{"compound": "bixbyite In2O3", "space_group": "Ia-3, cubic", "system": "N–Ga defect pair (NO–GaIn), charge 0, spin 1/2, on the In site with 6 O at a mean 2.19 Å, about C1 symmetry, nucleus: In with 5 O at 2.17 to 2.21 Å and 1 N at 2.25 Å, 2.25 Å from the atom with the most spin", "method": "HSE06", "remark": "the isotropic part lacks core polarization", "isotropic part of the ¹¹⁵In hyperfine interaction [MHz]": -148, "b(¹¹⁵In) (A∥ = a + 2b) [MHz]": 2.64}
{"compound": "zinc-blende InP", "system": "Pt replacing In (PtIn), charge +1, spin 1, about Cs symmetry, nucleus: In with 4 P at 2.55 to 2.60 Å, 4.13 Å from the atom with the most spin, mean of 2 alike", "method": "HSE06", "remark": "the ground state is unsure; rough, as it's sensitive to the k-mesh; the isotropic part lacks core polarization", "isotropic part of the ¹¹⁵In hyperfine interaction [MHz]": 44.5, "b(¹¹⁵In) (A∥ = a + 2b) [MHz]": 6.02}